{"compound": "monoclinic HfO2", "space_group": "P21/c", "system": "Ru on Hf's site, net spin 3 μB at charge +1 and 2 μB at charge 0", "method": "HSE06", "generalized coordinate change ΔQ, charge states +1/0 [amu^½ Å]": 1.69, "max. atomic displacement, +1/0 [Å]": 0.14}
{"compound": "beta-silicon nitride", "system": "Si interstitial, overall spin moment 0 μB when the defect charge is 0, 1 μB when it is -1", "method": "HISS", "remark": "the spin is unsure", "generalized coordinate change ΔQ, charge states 0/-1 [amu^½ Å]": 3.91, "max. atomic displacement, 0/-1 [Å]": 0.64}